Simulation summary

In3 Mg1 Sr1 in No. 119 was studied in r²SCAN, where its Eliashberg coupling constant λ equals 0.30, its partial λ of the lowest three phonon branches relative to λ_tot equals 47 %, its superconducting T_c equals 0.00 K, its anisotropic T_c equals 0.00 K, its electronic specific heat coefficient γ including electron-phonon enhancement equals 3.5 mJ/(K² mol of formula units) and its sum of the spin-up and spin-down DOS at the Fermi energy equals 0.23 per eV per atom.

Al6 Pd1 Ru5 in No. 71 was studied in r²SCAN, where its Eliashberg coupling constant λ equals 0.28, its partial λ of the lowest three phonon branches relative to λ_tot equals 14 %, its superconducting T_c equals 0.00 K, its anisotropic T_c equals 0.00 K, its electronic specific heat coefficient γ including electron-phonon enhancement equals 23 mJ/(K² mol of formula units) and its sum of the spin-up and spin-down DOS at the Fermi energy equals 0.64 per eV per atom.